1. MgCd2S2Se [Cm]: GGA-PBEsol G_H 16.76 GPa, E_Hill 45.79 GPa, Poisson's ratio (Hill) 0.366, speed of sound (longitudinal, polycrystalline) 4.285 km/s, polycrystalline transverse sound velocity 1.970 km/s, Θ_D (elastic) 225.6 K
2. V5InBC [Imm2]: MACE-MPA-0 (machine-learned potential) G_H 54.47 GPa, E_Hill 147.9 GPa, highest zone-center phonon frequency of the computed cell 473.5 cm^-1, ΔE_mix vs. Immm V5InC2 and Immm V5InB2 -7.872 meV per atom, Poisson's ratio (Hill) 0.358, speed of sound (longitudinal, polycrystalline) 6.115 km/s
3. Pd7Au2 [C2/m]: PET-OMAD-S (machine-learned potential) G_H 38.83 GPa, E_Hill 108.5 GPa, highest zone-center phonon frequency of the computed cell 196.1 cm^-1, Poisson's ratio (Hill) 0.397, speed of sound (longitudinal, polycrystalline) 4.036 km/s, polycrystalline transverse sound velocity 1.668 km/s
4. La2Y2Sb3Bi [I4/mmm]: MACE-MPA-0 (machine-learned potential) G_H 31.28 GPa, E_Hill 78.21 GPa, C11 125.0 GPa, C12 14.41 GPa, C13 15.34 GPa, C33 129.3 GPa
5. Ga2TeSe [P2/m]: rev-vdW-DF2 G_H 15.65 GPa, E_Hill 39.27 GPa, highest zone-center phonon frequency of the computed cell 284.6 cm^-1, Poisson's ratio (Hill) 0.254
6. MgNb2C [Cm]: PET-OMAD-S (machine-learned potential) G_H 70.28 GPa, E_Hill 175.2 GPa, Poisson's ratio (Hill) 0.247, speed of sound (longitudinal, polycrystalline) 5.939 km/s, polycrystalline transverse sound velocity 3.443 km/s, Θ_D (elastic) 455.7 K
7. HfNi3Ge2 [P63/mmc]: SevenNet-0 (machine-learned potential) G_H 20.78 GPa, E_Hill 59.73 GPa, C11 205.8 GPa, C12 153.0 GPa, C13 121.8 GPa, C33 219.4 GPa
8. Fe5Ga2Si [I4/mmm]: SevenNet-0 (machine-learned potential) G_H 51.51 GPa, E_Hill 139.9 GPa, C11 264.4 GPa, C12 100.7 GPa, C13 148.8 GPa, C33 169.7 GPa
9. Hf2ZrTaSi2 [Fmm2]: MACE-MPA-0 (machine-learned potential) G_H 83.80 GPa, E_Hill 213.1 GPa, Poisson's ratio (Hill) 0.272, speed of sound (longitudinal, polycrystalline) 5.064 km/s, polycrystalline transverse sound velocity 2.835 km/s, Θ_D (elastic) 357.2 K
10. CdHgZn2Te4 [Pm]: Stillinger-Weber (force field) G_H 18.71 GPa, E_Hill 49.71 GPa, Poisson's ratio (Hill) 0.328, speed of sound (longitudinal, polycrystalline) 3.382 km/s, polycrystalline transverse sound velocity 1.710 km/s, Θ_D (elastic) 181.8 K
11. Cs2Ti2Te3Se [P1]: HSE G_H 5.36 GPa, E_Hill 13.86 GPa, largest atomic spin magnetic moment 0.933 Bohr magnetons, ΔE_mix vs. C2/c CsTiTe2 and C2/c CsTiSe2 2.596 meV per atom, Poisson's ratio (Hill) 0.294, speed of sound (longitudinal, polycrystalline) 2.121 km/s
12. Ir6Pt4NiPd [P-1]: SevenNet-l3i5 (machine-learned potential) G_H 87.15 GPa, E_Hill 238.3 GPa, highest zone-center phonon frequency of the computed cell 206.5 cm^-1, ΔE_mix vs. C2/m Ir3Pt2Ni and C2/m Ir3Pt2Pd -5.950 meV per atom, Poisson's ratio (Hill) 0.367, speed of sound (longitudinal, polycrystalline) 4.594 km/s
13. HgIn4As4Se [R3m]: GGA-PBEsol G_H 23.70 GPa, E_Hill 62.11 GPa, C11 90.74 GPa, C12 37.94 GPa, C13 33.51 GPa
14. MoNi4 [C2/m]: PET-OMat-S (machine-learned potential) G_H 62.72 GPa, E_Hill 170.5 GPa, Poisson's ratio (Hill) 0.359, speed of sound (longitudinal, polycrystalline) 5.571 km/s, polycrystalline transverse sound velocity 2.610 km/s, Θ_D (elastic) 382.8 K; vs lab value: Ni0.8Mo0.2 (alloy, Fm-3m): Young's modulus = 189 GPa (film, electrodeposited, 29 wt% Mo, about 6 nm grains, nanoindentation)
15. FrCuF3 [I4/mcm]: vdW-DF2 G_H 15.13 GPa, E_Hill 38.96 GPa, C11 43.40 GPa, C12 11.29 GPa, C13 23.52 GPa, C33 102.2 GPa
16. Ba2CdSb2 [Ibam]: GGA-PBEsol G_H 15.67 GPa, E_Hill 40.91 GPa, Poisson's ratio (Hill) 0.305